First-principles data

| Crystal | Case | Method | Remark | Result |
|---|---|---|---|---|
| SiBr$_{3}$I_ads → SiBr$_{2}$I_ads + Br_ads on silicon-terminated TaSi$_{2}$(10-12) | - | optB88-vdW//rev-vdW-DF2 | the same calculation in rev-vdW-DF2 missed its lab check | activation energy from the adsorbed reactant 0.36 eV; saddle-point energy with respect to the gaseous reactant -0.28 eV |
| SiH(CH$_{3}$)$_{3}$(ads) → SiH(CH$_{3}$)$_{2}$(ads) + CH$_{3}$(ads) on Ni(111) | - | r2SCAN+rVV10//rev-vdW-DF2 | the same calculation in rev-vdW-DF2 missed its lab check; it probably has a faster way to split | activation energy from the adsorbed reactant 1.19 eV; saddle-point energy with respect to the gaseous reactant 0.71 eV |
| dissociation of adsorbed cyclo[CH$_{2}$CH$_{2}$CH$_{2}$CH$_{2}$CH$_{2}$CH$_{2}$CH$_{2}$CH] into cyclo[CH$_{2}$CH$_{2}$CH$_{2}$CH$_{2}$CH$_{2}$CH$_{2}$CHCH]* and H* on Rh(211) | - | r2SCAN+rVV10//rev-vdW-DF2 | the same calculation in rev-vdW-DF2 missed its lab check; the slab's lower magnetic state isn't used; the top lies below the separated reactants or products | activation energy from the adsorbed reactant -0.01 eV |
| reaction Al(N(CH3)2)I* → Al(N(CH3)2)* + I* on Al-terminated θ-CuAl2(001) | - | optB88-vdW//rev-vdW-DF2 | the same calculation in rev-vdW-DF2 missed its lab check; the surface itself rearranges | activation energy from the adsorbed reactant 0.60 eV |
| CH$_{3}$CNCH$_{3}$(a) → CH$_{3}$NCCH$_{2}$(a) + H(a) on the (110) face of CsCl-prototype RuSi terminated by both Ru and Si | - | RPBE//rev-vdW-DF2 | - | activation energy from the adsorbed reactant 1.35 eV |
| O$_{2}$* → 2 O* on O-precovered Ru(10-15) (8.9 O/nm²) | 1.35 nm² cell | optB88-vdW//rev-vdW-DF2 | the same calculation in rev-vdW-DF2 missed its lab check on clean surfaces' barriers; the layer rearranges into a higher form than its reference, and a lower one may exist; the search may have missed a lower arrangement of the layer | activation energy from the adsorbed reactant 0.36 eV; E$_{TS}$ − E(separately adsorbed products) 2.33 eV; ΔE$_{TS}$ relative to the clean surface (gas-phase reference for both) 1.50 eV |
| reaction cyclo[C(CH2CH3)(O)CHCHCHCHCH]* → PhEt* + O* on Mo(321) | PhEt: ethylbenzene | optB88-vdW//rev-vdW-DF2 | the same calculation in rev-vdW-DF2 missed its lab check | activation energy from the adsorbed reactant 0.21 eV |
| reaction Al(CH3)(Cp)* → Al(CH3)* + (Cp)* on Al-terminated RuAl(100) | - | rev-vdW-DF2 | this method missed its lab check | activation energy from the adsorbed reactant 0.56 eV |
| the reaction SiFCH3* → CH3* + SiF* on Co/Si-terminated CoSi(100) | - | r2SCAN+rVV10//rev-vdW-DF2 | the same calculation in rev-vdW-DF2 missed its lab check; the slab's lower magnetic state isn't used | activation energy from the adsorbed reactant 0.76 eV |
| CH$_{3}$CHCH$_{3}$* dissociation to CH$_{3}$CCH$_{3}$* + H* on the TiN(100) surface exposing both N and Ti | - | rev-vdW-DF2 | this method missed its lab check | activation energy from the adsorbed reactant 1.79 eV |
| CH$_{3}$N(C)CH$_{2}$CH$_{2}$N(a) → CH$_{3}$NCH$_{2}$CH$_{2}$N(a) + C(a), NiAl(110), Al/Ni termination | - | rev-vdW-DF2 | this method missed its lab check | activation energy from the adsorbed reactant 1.17 eV |
| H–O bond scission of OH* to H* + O* over the Si termination of Mo$_{5}$Si$_{3}$(110) | - | rev-vdW-DF2 | this method missed its lab check | activation energy from the adsorbed reactant 0.96 eV |
| CH$_{3}$ transfer from adsorbed Al(Me-amd)(CH$_{3}$) to the Al/Co-terminated CoAl(110) surface to form adsorbed Al(Me-amd) | Me-amd: N,N'-dimethylacetamidinate | RPBE//rev-vdW-DF2 | the top lies below the separated reactants or products | activation energy from the adsorbed reactant -0.13 eV |
| the reaction AlH3(N(CH3)3)* → AlH3* + N(CH3)3* on Al-terminated γ-TiAl(110) | - | rev-vdW-DF2 | this method missed its lab check | activation energy from the adsorbed reactant 1.01 eV; saddle-point energy with respect to the gaseous reactant -0.89 eV |
| chlorine loss from adsorbed SiCl$_{2}$I (SiCl$_{2}$I* → SiClI* + Cl*) on the Mo/Si-terminated (110) slab of tetragonal MoSi$_{2}$ | - | optB88-vdW//rev-vdW-DF2 | the same calculation in rev-vdW-DF2 missed its lab check | activation energy from the adsorbed reactant 0.07 eV |
| SiH$_{4}$* dissociation into SiH$_{3}$* and H* on the Si-terminated C49-TiSi$_{2}$(021) surface (a < c < b) | - | optB88-vdW//rev-vdW-DF2 | the same calculation in rev-vdW-DF2 missed its lab check | activation energy from the adsorbed reactant 0.15 eV; saddle-point energy with respect to the gaseous reactant -0.06 eV |
| Rh(C$_{2}$H$_{4}$)$_{2}$* → Rh(C$_{2}$H$_{4}$)* + C$_{2}$H$_{4}$* step on Si-terminated RhSi(011), MnP prototype, with b < a < c | - | rev-vdW-DF2 | this method missed its lab check | activation energy from the adsorbed reactant 0.91 eV |
| dissociation of adsorbed Al(CH$_{3}$CH(CH$_{2}$)CH$_{3}$)I into adsorbed AlI and CH$_{3}$CH(CH$_{2}$)CH$_{3}$ on Al-terminated Al$_{3}$Ti(110) | - | RPBE//rev-vdW-DF2 | - | activation energy from the adsorbed reactant 0.55 eV |
| the reaction Ta(HN(CH3)2)(NH)* → Ta(NH)* + HN(CH3)2* on N-terminated ε-TaN(10-11) | - | rev-vdW-DF2 | this method missed its lab check; the barrier may be too low, as DFT didn't follow the whole path; the barrier may be far too high, as the path may not begin at the reactant's lowest pose | activation energy from the adsorbed reactant 1.12 eV |
| reaction W((CH3)3CN)(N(CH3)2)* → W(N(CH3)2)* + (CH3)3CN* on Si-terminated tetragonal WSi2(112) | - | r2SCAN+rVV10//rev-vdW-DF2 | the same calculation in rev-vdW-DF2 missed its lab check | activation energy from the adsorbed reactant 1.75 eV |
| SiClI$_{3}$_ads → SiClI$_{2}$_ads + I_ads on silicon-terminated NiSi$_{2}$(111) | - | rev-vdW-DF2 | this method missed its lab check | activation energy from the adsorbed reactant 0.28 eV; saddle-point energy with respect to the gaseous reactant -0.43 eV |
| surface reaction Ir(C$_{2}$H$_{5}$)(CO)$_{3}$_ads → Ir(CO)$_{3}$_ads + C$_{2}$H$_{5}$_ads at the Al/Ir-terminated (110) surface of IrAl | - | r2SCAN+rVV10//rev-vdW-DF2 | the same calculation in rev-vdW-DF2 missed its lab check | activation energy from the adsorbed reactant 1.19 eV |
| dissociation of adsorbed CH$_{3}$CH$_{2}$I into adsorbed CH$_{3}$CHI and H on Cu(111) | - | RPBE//rev-vdW-DF2 | the reactant is unbound in this method, so this means little | activation energy from the adsorbed reactant 1.81 eV |
| dissociation of adsorbed CH$_{3}$O into adsorbed CH$_{3}$ and O on Ir(111) | - | rev-vdW-DF2 | this method missed its lab check | activation energy from the adsorbed reactant 1.37 eV |
| reaction CH3C(CH2)CH2* → tmm* + H* on Mo/N-terminated β-Mo2N(001) | tmm: trimethylenemethane | r2SCAN+rVV10//rev-vdW-DF2 | the same calculation in rev-vdW-DF2 missed its lab check | activation energy from the adsorbed reactant 0.35 eV |
| surface reaction CoF(ads) → Co(ads) + F(ads) on Co(0001) | - | rev-vdW-DF2 | this method missed its lab check | activation energy from the adsorbed reactant 0.66 eV |
| dissociation of Rh(cyclo[CCHCHCHCH])(CO)$_{2}$* into Rh(CO)$_{2}$* and cyclo[CCHCHCHCH]* on Al/Rh-terminated RhAl(110) | - | optB88-vdW//rev-vdW-DF2 | the same calculation in rev-vdW-DF2 missed its lab check; the barrier may be too low, as DFT didn't follow the whole path | activation energy from the adsorbed reactant 1.10 eV |
| CH$_{2}$C(N)NH$_{2}$* dissociation to CH$_{2}$C(N)NH* + H* on the NiSi(111) surface exposing both Ni and Si | - | RPBE//rev-vdW-DF2 | the surface itself rearranges | activation energy from the adsorbed reactant 1.28 eV |
| dissociation of adsorbed CH$_{2}$CH$_{2}$I into adsorbed CH$_{2}$ICH and H on W(110) | - | RPBE//rev-vdW-DF2 | the path may rise further; only an estimate, as no saddle converged | activation energy from the adsorbed reactant 0.07 eV |
| the reaction SiH3SiH* → SiH3* + SiH* on Si-terminated PtSi(011) (axes b < a < c) | - | RPBE//rev-vdW-DF2 | - | activation energy from the adsorbed reactant 0.35 eV |
| CH$_{3}$N* dissociation to CH$_{2}$N* + H* on the Al$_{3}$Sc(111) surface exposing both Al and Sc | - | r2SCAN+rVV10//rev-vdW-DF2 | the same calculation in rev-vdW-DF2 missed its lab check | activation energy from the adsorbed reactant 1.02 eV |
| the reaction Hf(MeCp)(NH2)* → Hf(MeCp)(NH)* + H* on Hf/N-terminated HfN(100) | - | rev-vdW-DF2 | this method missed its lab check; the program warned about an electronic state; the barrier may be too low, as DFT didn't follow the whole path | activation energy from the adsorbed reactant 0.71 eV |